| Formula | Space group | System | Method | Remark | Result |
|---|---|---|---|---|---|
| 8H-ZnS(11-21) surface | P6₃mc | - | DFT (r2SCAN) | - | surface formation energy 0.64 J/m2 |
| GdFeO3-type BiRhO₃ | - | - | DFT (r2SCAN) | - | ΔE_f -1.07 eV atom⁻¹ |
| lithium strontium nitride LiSrN | P4₂/mmc | (001)-oriented surface | r2SCAN+rVV10 | - | surface formation energy 0.99 J/m2 |
| GdFe5Si3 | P4/mmm | gap: HSE06 | an index that was given by hand | with an index that was given by hand | mask-induced best-focus difference between two pitches 10.8 nm; absorber thickness for OD = 3 at λ = 193 nm 59 nm; photomask dense-line image contrast 94.0 %; thin-film refractive index (n) at λ = 193 nm 1.25; film k at 193 nm 1.87 |
| lanthanum platinum oxide La₂Pt₂O₇ | Fd-3m | - | hybrid DFT (HSE06) | - | largest principal value of the lattice thermal conductivity tensor at 300 K (HSE06, phonon BTE) 13.09 W m-1 K-1 |
| Tb3ReB7 | Cmcm | - | DFT (r2SCAN) | - | intrinsic resistivity at 300 K 144.4 micro-ohm cm |
| Sc-Cu-Al compound Sc₂Cu₃Al₅ | Cmc2₁ | (011)-oriented surface | DFT (r2SCAN) | - | surface formation energy 1.64 J/m2 |
| K₂Cu₃Ge₅O₁₄ | P-1 | - | r2SCAN+U | - | calculated density 4.37 g/cc; ΔE vs. competing phases 16 meV per atom |
| platinum titanium oxide PtTiO₃ | P-1 | - | r2SCAN+U | - | magnetic moment 0.00 μB/atom |
| GeV2O6 | P-1 | - | r2SCAN+U | - | bulk elastic modulus 153 GPa |
| lithium manganese hafnium selenide LiMnHfSe₄ | Imma | - | DFT (r2SCAN) | - | rigidity modulus 19 GPa; Young's modulus E 51 GPa |
| Mg-Ir-Cu compound Mg₂IrCu₃ | R-3m | - | DFT (r2SCAN) | - | ΔE_f -0.21 eV atom⁻¹ |